With PET-OMat-S (machine-learned potential), we obtain for Ba2AgSb [Fm-3m, No. 225] (+2.25% [110]/[001] shear strain) an elastic strain energy of 0.810 meV/atom and a shear component of the stress tensor of 0.320 GPa.
With MACE-MPA-0 (machine-learned potential), we obtain for SnSi [Pmma] (-2% biaxial strain in the (010) plane) an elastic strain energy of 5.384 meV/atom and an average in-plane stress (σxx + σyy)/2 (tensile > 0) of -1.646 GPa.
Calculations on PbS2O5 [P21/c] with PBEsol yield a V/N of 14.8 Å³ per atom.
Calculations on Sc3AlN4 [Cmmm] with PET-OMat-S (machine-learned potential) yield a V/N of 10.8 Å³ per atom.
With PBE+D4, we obtain for CsAgO [I4/mmm, No. 139] (remark: doubtful) a harmonic mean of the directional hole effective masses of 2.736 m₀.
With PBE, we obtain for Cd2STe [Cm, No. 8] a harmonic mean of the directional hole effective masses of 0.179 m₀.
Calculations on Mg2ZnO3 [P-3m1] with HSE06@PBE yield a computed VBM–CBM gap of 5.00 eV.
With WC, we obtain for MgGeN2 [R-3m, No. 166] a V/N of 9.7 Å³ per atom.